| formula | space group | case | functional | remark | ε(0/-) − Ev [eV] | Ec − ε(0/-) [eV] |
|---|---|---|---|---|---|---|
| diamond cubic elemental silicon | Fd3̄m | defect pair of As on a lattice site and C on a lattice site, net spin 1 μB at charge 0 and 0 μB at charge -1 | DD-r2SCAN | the pair isn't bound at some charges | 0.90 | 0.25 |